Computed values

[PBEsol+SOC] Ni5Si [Cmmm], spins alternating (100) planes: net moment = 0.00 μB per atom
[MS-B86bl] SrMnPtAs2 [F222]: net moment = 0.00 μB per atom
[HSE06 hybrid DFT] AgFe2SbTe4 [Aem2], +2.4% biaxial strain in the (001) plane: net moment = 0.00 μB per atom
[r2SCAN meta-GGA] fcc nickel: net moment = 0.72 μB per atom [observed: saturation moment per atom = 0.6 μB (bulk)]
[HSE06 hybrid DFT] tetragonal Ba3Tb2O5Cl2 [I4/mmm, no. 139], under biaxial strain of +2.4% in the (110) plane: net moment = 1.00 μB per atom
[rev-vdW-DF2] trigonal TaMo3Se6Te2 [P3m1, no. 156]: net moment = 0.03 μB per atom
[r2SCAN meta-GGA] NiCo [Pmma], at 9 GPa: net moment = 1.31 μB per atom [observed: Co0.5Ni0.5 (alloy, Fm-3m) at ambient pressure: saturation moment per atom = 1.14 μB]
[DFT (PBEsol)] tetragonal ordered Hf0.8Zr0.2Co [P4/mmm, no. 123]: net moment = 0.31 μB per atom
[HSE06 hybrid DFT] hexagonal CrSn2 [P6_222, no. 180], under biaxial strain of +1.5% in the (0001) plane: net moment = 1.20 μB per atom
[SCAN+rVV10] cubic NbCr3C4 [Pm-3m, no. 221], -3% (001) biaxial strain, out-of-plane dimension fixed: net moment = 0.77 μB per atom
[DFT (PBEsol)] orthorhombic Ti2Cu3Ga [Cmmm, no. 65]: net moment = 0.28 μB per atom
[AM05] monoclinic RbCr5S8 [C2/m, no. 12]: net moment = 1.07 μB per atom
[vdW-DF-cx+SOC] tetragonal Co4Pd4Pt5 [I4/m, no. 87]: net moment = 0.80 μB per atom
[r2SCAN+D3(BJ)] V2Pt3S4Se6 [P3m1]: net moment = 0.16 μB per atom
[DD-RSH-CAM] rhombohedral CdLa2MnO6 [R-3, no. 148]: net moment = 0.30 μB per atom
[r2SCAN meta-GGA] MnFeGe2 [P4/mmm], P4/mmm order with 33% unlike pairs: net moment = 0.96 μB per atom
[SCAN+rVV10] tetragonal CoCu3Al [I4mm, no. 107]: net moment = 0.34 μB per atom
[SCAN+rVV10] trigonal PtCo4Pd [P3m1, no. 156]: net moment = 1.33 μB per atom
[r2SCAN meta-GGA] tetragonal V2Mn4GeSi [I4mm, no. 107] (remark: doubtful): net moment = 0.25 μB per atom
[DFT-LDA] tetragonal Ir3Co [I4/mmm, no. 139], uniaxial strain ∥ [001]: -2%: net moment = 0.00 μB per atom
[HSE06 hybrid DFT] orthorhombic YCrFeCoC [Pmmm, no. 47], -4.5% (001) biaxial strain, out-of-plane dimension fixed: net moment = 0.78 μB per atom
[MS-B86bl] NdIrSb [I41md]: net moment = 1.03 μB per atom
[PBEsol+SOC] gamma′-AlCo3, under biaxial strain of +1.5% in the (001) plane: net moment = 0.94 μB per atom
[r2SCAN meta-GGA] orthorhombic Hf2CoPd3Ge3 [Amm2, no. 38], cell parameters taken from Ti2CoPd3Ge3: net moment = 0.18 μB per atom